According to r2SCAN meta-GGA, the (100) Rh₂S₃ surface (space group #60) has an ionisation energy of 5.25 eV.
According to r2SCAN meta-GGA, the (110) chalcopyrite AlGaAs₂ surface has an ionisation energy of 5.40 eV.
According to r2SCAN meta-GGA, the (112̄0) Al₃BC surface (space group #185) has an ionisation energy of 3.83 eV.
At the r2SCAN+rVV10 level, the (0001) Ga₂Mg₂Se₄S surface (space group #164) shows an ionisation energy of 5.30 eV.
According to r2SCAN+rVV10, the (112̄0) InHgPSe surface (space group #160) has an ionisation energy of 5.54 eV.
According to r2SCAN+rVV10, the (101) CdKCl₃ surface (space group #62) has an ionisation energy of 7.13 eV.
According to r2SCAN meta-GGA, the (0001) surface of Ca4Ta2O9 (space group P-3c1) has an ionisation energy of 3.97 eV.
At the r2SCAN meta-GGA level, the (101̄0) 2H-NiBaO₃ surface (spin-paired calculation) shows an ionisation energy of 3.88 eV.
According to r2SCAN meta-GGA, the (101̄1) Zn₂CaF₆ surface (space group #162) has an ionisation energy of 8.09 eV.
According to r2SCAN meta-GGA, the (001) PdLaKO₃ surface (space group #12) has an ionisation energy of 2.45 eV.
According to r2SCAN meta-GGA, the (110) BeGeP₂ surface (space group #122) has an ionisation energy of 5.64 eV.
According to r2SCAN meta-GGA, the (101) PdTb₂BaO₅ surface (space group #127) (remark: 4f levels left out) has an ionisation energy of 4.23 eV.